* TeSe2 (P1): r2SCAN+rVV10 shifted to the HSE06 gap n (λ = 589 nm, E at 14° to c) 3.59, n(589 nm) at 18° from the b axis 5.28, n (λ = 589 nm, E at 14° to a) 5.29
* Rb2Th(SH)2S2 (C2/m): r2SCAN+rVV10 VB1–VB2 splitting 0.09 eV
* Y2TaRu5B2 (P4/mbm), 99Ru Mössbauer spectrum: r2SCAN average isomer shift relative to Ru metal -0.18 mm/s
* TiNbS4 (C2/m): r2SCAN+rVV10 B0 46 GPa